First-principles data

Crystal; System; Functional; Remark; Initial-state Zn 1s binding-energy shift (relative to its element's mean in the defect-free film) [eV]; Initial-state Zn 1s binding-energy shift (relative to the same atom without the defect) [eV]
reduced-density amorphous InGaZnO₄ (ρ = 5.24 g cm⁻³); "Zn atom (bonded to 4 O; 2.81 Å from the defect) at interstitial H (charge -1; as H on metal; nearest metals Ga at 1.6 Å, Zn at 2.4 Å, Zn at 2.4 Å, Zn at 2.8 Å and In at 3.0 Å)"; DFT (r2SCAN); "not checked against measurements; a learned potential made the glass; usually not the lowest form at this charge; without the cell's charged background, about 0.2 eV higher per unit of positive charge; with the core hole its sign may differ"; 0.01; -0.04